First-principles data

DFT (r2SCAN) gives Hf3NiAl3Si2 (#189) an ε″ (interband, 3 eV) of 17 and an ε″ (interband, 5 eV) of 12.